With r²SCAN, we obtain for Hf3N2 [R-3c] an imaginary part of the interband dielectric function at 0.5 eV of 59, an imaginary part of the interband dielectric function at 0.75 eV of 40, an imaginary part of the interband dielectric function at 1 eV of 28, an imaginary part of the interband dielectric function at 1.25 eV of 23, an imaginary part of the interband dielectric function at 1.5 eV of 19 and an imaginary part of the interband dielectric function at 2 eV of 12.